Simulation summary

* the gas-phase reaction SrCp2 + HF → SrCpF + CpH: PBE0-D3(BJ) magnitude of the imaginary vibrational frequency at the first-order saddle point 832 cm^-1, interatomic distance between fluorine and hydrogen in the transition state, for the bond that breaks 1.226 Å, interatomic distance between strontium and carbon in the transition state, for the bond that breaks 3.001 Å, d(C-H) of the forming bond in the transition state 1.347 Å, d(Sr-F) of the forming bond in the transition state 2.351 Å
* bixbyite In2O3 (Ia-3), Li migration by the interstitial mechanism, path: the lowest for long-range travel, charge +1: r2SCAN (remark: not checked against measurements) migration energy ΔE_m 0.46 eV, volume of migration, defined as +∂E_m/∂p -0.5 Å^3, rate of change of the diffusion barrier with equibiaxial tensile strain in the (001) plane, lowest value over orientations -3 meV/%, rate of change of the diffusion barrier with equibiaxial tensile strain in the (001) plane, highest value over orientations 13 meV/%, minimum strain derivative of the migration barrier over orientations, uniaxial stress along [110] (tensile strain positive) -34 meV/%, max. dE_m/dε over orientations (uniaxial stress ∥ [110], tensile ε > 0) 42 meV/%
* a-In-Ga-O (cation ratio In:Ga = 2:1), O atom (of a hydroxyl; neighbours Ga at 1.94 Å (which has 5 O), In at 2.33 Å (6 O), In at 2.62 Å (4 O); H at 1.012 Å; 1.01 Å from the defect) at interstitial H (charge -1; as a hydroxyl; nearest metals Ga at 2.4 Å, In at 2.5 Å, Ga at 2.6 Å, In at 2.6 Å and In at 2.7 Å): LAK on r2SCAN geometries (remark: such values missed their lab check; a learned potential made the glass; metals trap two of the electrons, and in HSE06 such forms are almost never as stable as charge +1) C_Q (e²qQ/h) of ¹⁷O 4.65 MHz, η_Q 0.46
* a-InGaZnO₄ cooled at a rate of 270 × 10¹² K/s, Ga atom (neighbours O at 1.80, 1.83 and 1.90 Å; nearest metal In at 2.95 Å; 1.83 Å from the defect) with the most spin in its sphere at an O vacancy (charge +1; the missing O was bonded to 2 In and 1 Ga; nearest metals Ga at 1.8 Å, In at 2.0 Å, In at 2.5 Å, Ga at 3.5 Å and In at 3.5 Å): r2SCAN (remark: not checked against measurements; a learned potential made the glass; this method's Ga and In couplings were 30 to 70% too small in two measured radicals; the isotropic part lacks core polarization; this form is never the stable one in HSE06) isotropic component of the ⁶⁹Ga hyperfine coupling tensor 2168 MHz, ⁶⁹Ga hyperfine tensor eigenvalue closest to zero 2096 MHz, intermediate-magnitude ⁶⁹Ga A-tensor principal component 2099 MHz, ⁶⁹Ga hyperfine principal value (largest in magnitude) 2310 MHz
* δ-Pd₂Al₃, cell and coordinates from the r²SCAN meta-GGA: r2SCAN + spin-orbit coupling + Boltzmann transport with a constant mean free path (remark: the same calculation in r2SCAN missed its lab check) 295 K Hall concentration (unsigned, from the mean Hall coefficient) 2.61 ×10²² cm⁻³, ratio of Hall mobility to mean free path (in nm) at 295 K 1.63 cm²/(V s)
* polar orthorhombic (Pca21) ZrO2, clamped to the polar phase's (001) plane at -3% biaxial strain, in its own lowest orientation: HSE06 on r2SCAN+rVV10 geometries (remark: not checked against measurements) calculated band-gap energy 5.42 eV
* CCHC/Ir(211): RPBE//rev-vdW-DF2 (remark: the same calculation in rev-vdW-DF2 missed its lab check) formation energy w.r.t. CH₄(g) + H₂(g) 4.29 eV
* [MoO₃(H₃SiO₄)]− in water, tetrahedral, singlet, ligand bound by 1 O, protonated at O ×3; ligand, in any protonation state: silicate: B3LYP-D4/C-PCM with no outer waters O–H bond length of the H with the most positive partial charge 0.969 Å, zero-point vibrational energy (ZPVE) 146.2 kJ/mol, CN of Mo 4
* amorphous phase of In-Ga-Zn-O with 2:1:1 cation stoichiometry, In atom (bonded to 5 O at 2.02 to 2.45 Å), sample 7, generated by quenching, no defect introduced: r2SCAN (remark: such values missed their lab check, which had only other elements; a learned potential made the glass) ¹¹⁵In C_Q -234 MHz, η_Q 0.38
* Cu2O(100) with 5.6 bridging OH per nm² (a model of copper's native oxide), reaction [C2H5O]* + MoCl5 → Cl* + [C2H5O]MoCl4 at a full inhibitor layer of ethanol (bound by EtOH + OH* → C2H5O* + H2O; 5.6 per nm²), less one molecule per cell,, 1.43 nm² cell, gas at 10 Pa: transition-state theory on r2SCAN+rVV10 (remark: not checked against measurements; from a constrained structure, not a true saddle; in the adsorbed product the ligand only bridges to the surface; other bonds change too; with estimated vibrations) log k_b (base 10, backward reaction, s⁻¹) at 400 °C 9.7
* amorphous In-Ga-Zn oxide (In:Ga:Zn = 3:1:2), Zn atom (bonded to 4 O; 3.83 Å from the defect) at an O vacancy (charge +2; the missing O was bonded to 1 In, 1 Ga and 2 Zn; nearest metals Zn at 2.6 Å, Zn at 2.9 Å, Ga at 3.1 Å, In at 3.1 Å and In at 3.4 Å): r2SCAN (remark: such values missed their lab check; a learned potential made the glass; includes a lasting rearrangement of the glass) ⁶⁷Zn quadrupolar coupling constant C_Q -15.6 MHz, η_Q 0.89
* dissociative electron ionisation of an isolated CH₂ClCH₂Cl molecule giving neutral CH₂ClCH₂, Cl⁺ and 2 outgoing electrons, parent molecule: 1,2-dichloroethane: CCSD(T)//ωB97X-D3(BJ) minimum energy thermochemically required for the reaction at 0 K 16.43 eV
* bare C54 TiSi₂(001) surface, reaction [C5H7O2]* + Ru(tmm)(CO)3 → [C5H7O2]Ru(tmm)(CO)2* + CO (Ru(tmm)(CO)3 = tricarbonyl(trimethylenemethane)ruthenium) at a full inhibitor layer of acetylacetone (enol) (bound by Hacac → C5H7O2* + H*; 2.6 per nm²), less one molecule per cell,, 1.57 nm² surface unit cell, gas-phase pressure of 10 Pa: transition-state theory on optB88-vdW//r2SCAN+rVV10 (remark: not checked against measurements; an upper limit; assumes that the by-product leaves freely; from a constrained structure, not a true saddle; the final products' energy is unknown; the slab has a lower form; the top may be a constrained point on the way into the layer; with estimated vibrations) log10 of the site-normalized net reaction rate in s⁻¹ at 150 °C, with competing channels neglected -9.0, log10 of the site-normalized net reaction rate in s⁻¹ at 250 °C, with competing channels neglected -5.1, log10 of the site-normalized net reaction rate in s⁻¹ at 350 °C, with competing channels neglected -4.4
* gaseous WI6, name: tungsten hexaiodide: B2GP-PLYP-D3(BJ)//ωB97X-D3(BJ) (remark: not checked against measurements; the neutral has a lower form; probably a little low, as the bonds to iodine come out too short) vertical first electron affinity 3.57 eV
* α-cristobalite SiO₂(101) with 4.9 × 10¹⁴ F atoms per cm², ligand transfer F* + Si(CH3)3(NMe2) → NMe2* + SiF(CH3)3, which hands NMe2 to a top Si atom (originally bonded to 3 O and 1 F), 1.63 nm² surface cell: r2SCAN+rVV10 (remark: this method missed its lab check on barriers) E(TS) − E(adsorbed state) 1.20 eV, transition state energy with respect to the separated reactants 0.62 eV, reverse barrier from the adsorbed products 1.47 eV, overall energy barrier, desorption included (largest energy rise from any state to any later state) 1.20 eV
* Ni adatom on Ni(1 ML)/Cu(100), pseudomorphic: PBEsol (remark: the same calculation in r2SCAN+rVV10 missed its lab check on metal adatoms; the added element's arrangement is assumed) energy change on adsorbing an isolated atom on the surface (negative if bound) -4.934 eV
* aluminum nitride, Ni at the Al position (NiAl), neutral charge state, spin moment 3 μ_B, defect density 1×10²⁰ cm⁻³: PBEsol (partly with r2SCAN force constants) + T-matrix and Boltzmann transport (remark: the same calculation in r2SCAN missed its lab check; leaves out scattering by the defect's spin or reorientation) mean inverse phonon lifetime at 2 THz from defect-induced force-constant changes alone 0.096 ns⁻¹, mean inverse phonon lifetime at 3 THz from defect-induced force-constant changes alone 0.48 ns⁻¹, mean inverse phonon lifetime at 4 THz from defect-induced force-constant changes alone 1.6 ns⁻¹, mean inverse phonon lifetime at 6 THz from defect-induced force-constant changes alone 18 ns⁻¹, mean inverse phonon lifetime at 8 THz from defect-induced force-constant changes alone 52 ns⁻¹, mean inverse phonon lifetime at 12 THz from defect-induced force-constant changes alone 45 ns⁻¹
* gaseous S(OH)2, name: dihydroxosulfur: ωB97M-V//ωB97X-D3(BJ) (remark: not checked against measurements; the ion is at best metastable) adiabatic electron affinity -0.05 eV, vertical photodetachment energy of the anion 2.47 eV
* Si on C's site near the interface of SiO2 on the polar faces of 4H-SiC, 3.0 Å into the 4H-SiC from interface 2, the C face, (000-1), of 4H-SiC against SiO2, at a site bonded to 4 Si: HSE06 (remark: one site in one model; includes a wider rearrangement of the stack; this method missed its lab check) U_eff (q = +1) 0.43 eV
* W(110) (clean surface), reaction SiMe2(C2H4CF3)(NMe2) → SiC6H13NF3* + CH3* (SiMe2(C2H4CF3)(NMe2) = (dimethylamino)dimethyl(3,3,3-trifluoropropyl)silane), 1.13 nm² surface unit cell, gas-phase pressure of 10 Pa: transition-state theory on r2SCAN+rVV10 (remark: this method missed its lab check on sticking probabilities; with estimated vibrations) log10 of the site-normalized net reaction rate in s⁻¹ at 150 °C, with competing channels neglected 3.4, log10 of the site-normalized net reaction rate in s⁻¹ at 250 °C, with competing channels neglected 3.6, log10 of the site-normalized net reaction rate in s⁻¹ at 350 °C, with competing channels neglected 2.5, log10 of the site-normalized net reaction rate in s⁻¹ at 450 °C, with competing channels neglected 1.7
* one Na atom on free-standing monolayer 1H-WS2 with one S vacancy in the upper face, where it lands from above, in a periodic sheet of 80 atoms: r2SCAN+rVV10 ε_HOMO relative to E_vac on the atom's side -4.48 eV, bottom empty electronic level, measured from the vacuum level on the side where the atom sits -3.90 eV
* H-covered TiN(100) at a coverage of 1.4 H atoms/nm², starting from the clean surface, removal of one surface atom as TiH(g), 0.71 nm² surface cell: rev-vdW-DF2//r2SCAN+rVV10 (remark: not checked against measurements; an upper bound) E_removal (easiest site found, any ligands from the surface) 8.37 eV
* gas-phase reaction ZnH(SMe) → ZnH + SMe: a collision-limit estimate on r2SCAN-D4//PBE0-D3(BJ) (remark: not checked against measurements) maximum possible log10 k∞ at 200 °C, k∞ in s⁻¹ -18.1, maximum possible log10 k∞ at 300 °C, k∞ in s⁻¹ -12.0, maximum possible log10 k∞ at 400 °C, k∞ in s⁻¹ -7.7
* adsorbed HN(CH₃)₂ on the silicon-terminated (210) surface of TiSi (indexed with b < c < a): r2SCAN+rVV10//rev-vdW-DF2 (remark: the same calculation in rev-vdW-DF2 missed its lab check on binding energies) ΔG_ads (harmonic approximation, 200 °C, 10 Pa) -0.19 eV, ΔG_ads (harmonic approximation, 300 °C, 10 Pa) 0.06 eV, ΔG_ads (harmonic approximation, 400 °C, 10 Pa) 0.31 eV
* 6 atomic planes of cubic (rock-salt) TiN(001) sandwiched between two fcc Cu(111) electrodes, layers named in order from the bottom, domain matching 5:3:5 in surface cells, strain within 2.3%, close-packed rows offset in azimuth by 14° then 14° relative to the preceding layer, two leads crystallographically aligned: r2SCAN (remark: an idealized interface) TiN/upper Cu interfacial interlayer spacing 2.40 Å, min. N-Cu interatomic distance, TiN/Cu (top interface) 2.13 Å, min. Ti-Cu interatomic distance, TiN/Cu (top interface) 2.63 Å
* Si(100)-(2×1), with one H on each dimer atom, etch step (*Si)2(*SiH)SiH + HBr(g) → (*Si)2SiHBr + *SiH2 (HBr breaking the Si-Si dimer bond), 1.18 nm² cell: transition-state theory on HSE06-D3(BJ)//r2SCAN+rVV10 (remark: r2SCAN+rVV10 missed its lab check on barriers) log10(rate/s⁻¹) per free site, from the gas at 1 Torr and 25 °C -14.3, log10(rate/s⁻¹) per free site, from the gas at 1 Torr and 250 °C -6.9, log10(rate/s⁻¹) per free site, from the gas at 1 Torr and 600 °C -2.8, log10 of the surface reaction rate constant in s⁻¹ at 25 °C, from the adsorbed state -8.6, log10 of the surface reaction rate constant in s⁻¹ at 250 °C, from the adsorbed state -0.1
* monolayer PtS2 on a polar monolayer of CuInP2S6, √3×√3 on 1×1 cells, rotated by 30°, the polar layer strained to fit, the polar layer's dipole away from PtS2, which lies on its side without the Cu: optB86b-vdW (remark: not checked against measurements) valence-band offset ΔE_v (PtS₂ minus polar layer) 0.229 eV, E_v of PtS₂ (vacuum level below the polar layer set to zero) -5.774 eV, conduction band offset ΔE_c (PtS₂ minus polar layer) 0.271 eV, conduction band minimum of PtS₂ relative to the vacuum level below the polar layer -4.126 eV
* 4H-silicon carbide, Ag at the Si position (AgSi), Si(h) site, total magnetization 1 μ_B (q = -2) and 0 μ_B (q = -3), metastable structure at q = -3: HISS (remark: such barriers missed their lab check, and real ones can be far lower) classical electron-capture energy barrier from the crossing of the configuration-coordinate curves, initial charge -2 0.24 eV, nonradiative electron capture barrier in the Marcus approximation, charge state -2 before capture 0.25 eV
* amorphous In-Ga-Zn oxide (In:Ga:Zn = 3:2:1), O atom (bonded to 3 In and 1 Ga; 3.86 Å from the defect) at interstitial H (charge -1; as H on metal; nearest metals Zn at 1.8 Å, In at 1.9 Å, Ga at 2.9 Å, Zn at 3.1 Å and In at 3.1 Å): r2SCAN (remark: not checked against measurements; a learned potential made the glass; usually not the lowest form at this charge; without the cell's charged background, about 0.2 eV higher per unit of positive charge; with the core hole its sign may differ) O 1s binding energy shift in the initial-state approximation, relative to the O mean in the pristine film -0.32 eV, initial-state contribution to the O 1s binding energy shift, referenced to the same atom with no defect present -0.08 eV
* N on O's site in a stack of amorphous HfO₂ between TiN(001) electrodes with 5.2 more O per nm², 2.1 angstrom from the electrode's outer atomic plane at interface no. 1, bonding partners 1 Hf and 1 Ti, 8.6×10¹³ per square centimetre: PBEsol (remark: one site in one model; not checked against measurements) defect formation energy at the electrode Fermi level, referenced to N₂ and O₂ molecules 4.07 eV
* interstitial H at the Σ3 (112)[1-10] symmetric tilt grain boundary in L12 Al3Sc, GB solute coverage = 0.61 atoms nm⁻²: r2SCAN (remark: not checked against measurements) energy of segregation from the same kind of site in bulk Al₃Sc to the most stable site (negative if bound) -0.74 eV
* amorphous phase of In-Ga-Zn-O with 4:1:1 cation stoichiometry, O atom (bonded to 4 In; 2.84 Å from the defect) at interstitial H (charge -1; as H on metal; nearest metals In at 1.9 Å, In at 2.1 Å, In at 2.9 Å, In at 3.0 Å and Zn at 3.4 Å): r2SCAN (remark: not checked against measurements; a learned potential made the glass; usually not the lowest form at this charge; without the cell's charged background, about 0.2 eV higher per unit of positive charge; with the core hole its sign may differ) O 1s binding energy shift in the initial-state approximation, relative to the O mean in the pristine film -0.03 eV, initial-state contribution to the O 1s binding energy shift, referenced to the same atom with no defect present -0.11 eV